B19 TiAu (Pmma); HSE06 hybrid DFT (remark: doubtful); formation energy -0.46 eV/atom
CrFeSi2 (Fm-3m); MACE-MPA-0 (machine-learned potential); volume 11.1 Å³/atom
NaCaSb (F-43m); HSE06 hybrid DFT; volume 33.4 Å³/atom
MgMnMo2O8 (#2), 2/2 SL; SCAN (remark: not the ground state); largest spin moment on one atom 4.365 μB